First-principles data

Calculations on an O atom (neighbours Ga at 1.86 Å (which has 4 O), Ga at 1.88 Å (4 O), Zn at 2.05 Å (5 O)) in InGaZnO₄ in the amorphous phase (pristine structure from quench run 1, 1 eV line broadening, absolute energy scale set by the measured peak of ZnO) with r2SCAN with a full core hole (remark: not checked against measurements; a learned potential made the glass) yield an O K-edge absorption cross section at the 1st of 2 peaks of 1.10 Mb and a peak absorption cross section at the oxygen K edge (2nd peak out of 2) of 0.81 Mb.
Calculations on an O atom (neighbours Ga at 1.79 Å (which has 4 O), Ga at 1.88 Å (3 O), Zn at 2.03 Å (6 O); 2.68 Å from the defect) at an O vacancy (charge 0; the missing O was bonded to 1 In and 2 Ga; nearest metals Ga at 1.2 Å, In at 1.9 Å, Ga at 2.1 Å, Ga at 3.3 Å and Zn at 3.4 Å) in amorphous oxide with a metal composition of In:Ga:Zn = 2:1:2 (broadened by 1 eV, energy scale aligned to the experimental peak of ZnO) with LAK with a full core hole on r2SCAN geometries (remark: not checked against measurements; a learned potential made the glass; it may ionize in a larger cell) yield an O K-edge absorption cross section at the 1st of 3 peaks of 1.00 Mb, a peak absorption cross section at the oxygen K edge (2nd peak out of 3) of 0.80 Mb and an O K-edge absorption cross section at the 3rd of 3 peaks of 0.50 Mb.